{"formula": "CuScSeSnTe2", "sg": "Cmcm", "xc": "r²SCAN", "VB1–VB2 splitting [eV]": 0.02}
{"formula": "C15H11IO2S", "sg": "P-1", "xc": "r²SCAN+rVV10", "VB1–VB2 splitting [eV]": 0.01}
{"formula": "Cd(C4H3N2Cl)2(SCN)2", "sg": "P-1", "xc": "r²SCAN+rVV10", "VB1–VB2 splitting [eV]": 0.06}
{"formula": "AgAuF6", "sg": "R-3", "xc": "r²SCAN", "VB1–VB2 splitting [eV]": 0.00}